Computed values

With mBEEF, we obtain for rhombohedral Mg₇Se₅Te₂ [#160] (+2% strain applied along the [112̄0] axis) a calculated VBM–CBM gap of 2.5 eV.

With PBEsol, we obtain for cubic SnZn₃ [#221] (cell parameters taken from SnNi₃) a C44 of 52.31 GPa, a ν (Hill average) of 0.391, a speed of sound (longitudinal, polycrystalline) of 6.193 km/s, a shear sound speed (polycrystalline) of 2.624 km/s and a ΘD (elastic) of 381.2 K.

Calculations on cubic Cs₂InBiBr₆ [#225] with BEEF-vdW yield an electron effective mass m* of 0.23 m_e.

Calculations on trigonal Hf₂SnSSe₅ [#156] ((0001) biaxial strain, ε = -2%) with MGGAC yield a calculated lowest direct band-gap energy E_dir of 1.679 eV.

Calculations on tetragonal Pd₂CuIn [#123] with PBEsol yield a formation enthalpy of -0.4 eV/atom.

With PBEsol, we obtain for rhombohedral CdLa₂MnO₆ [#146] (R3 ordering, 71% unlike pairs) a largest local magnetic moment (spin contribution) of 2.522 μB and an energy per atom referenced to the R3̄ atomic arrangement of 134.9 meV atom⁻¹.

Calculations on hexagonal ScP [#187] with HSE12 yield a calculated VBM–CBM gap of 0.0 eV. In experiments on ScP (Fm-3m), the band gap is 1.1 eV.

With PET-OMat-S (machine-learned potential), we obtain for tetragonal Ta₅Cr₃ [#123] a V/N of 16 Å³ per atom.

With r2SCAN, we obtain for orthorhombic SrCaY₄O₈ [#38] ((001) biaxial strain, ε = -2.4%) a strain energy of 13.78 meV atom⁻¹ and an average in-plane stress (tensile positive) of -6.263 GPa.

With SevenNet-l3i5 (machine-learned potential), we obtain for Y4Rh2Co2BC [I4/mmm] (-1.5% uniaxial strain along [001]) a strain energy of 4.461 meV atom⁻¹ and an applied uniaxial stress (σ > 0 for tension) of -5.281 GPa.

Calculations on hexagonal LiZnAs [#186] with PET-OMat-S (machine-learned potential) yield a formation enthalpy of -0.5 eV/atom.

Calculations on TiSi [P213] with LDA (VWN) yield a mean density of states in a window of roughly ±0.2 eV centred on EF of 0.964 states/eV per atom.

With optB88-vdW, we obtain for monoclinic ReSSe [#8] a mean density of states in a window of roughly ±0.2 eV centred on EF of 0.264 states/eV per atom.

Calculations on orthorhombic AuS₂Cl [#20] with LDA (remark: doubtful: it relaxed to a cell whose proportions differ from the given one's by over 8%) yield a lowest optical phonon frequency at Γ (imaginary shown as negative) of 44.45 cm^-1.

With HSE06, we obtain for tetragonal CrPt₂In [#123] a calculated VBM–CBM gap of 0.0 eV.

Calculations on monoclinic K₄Au₄SnSi [#5] with r2SCAN yield an average distance from the Si site to its 4 nearest neighbors of 2.490 angstrom.